Simulation summary

Compound & System & Functional & Remark & Result \\
\hline
amorphous HfO2 with 6.7 OH per nm² & N atom (bonded to 2 C and Si, and to Hf of the surface) of intact adsorbed SiH3(NEt2), coverage 0.84 per nm² & HSE06 ΔSCF on r²SCAN+rVV10 geometries & its lab check passed, but had no case like this; one small patch, and a learned potential made the glass & core-level N 1s binding energy (from the vacuum level of the adsorbate-free surface, calibrated to one measured line) 403.61 eV \\
cubic SrTiO3 & Pd substituting for Sr & r²SCAN & - & distance from the Pd atom to its nearest neighbour, O (charge -1) 2.25 Å; displacement of the Pd atom from the lattice site (charge -1) 0.50 Å \\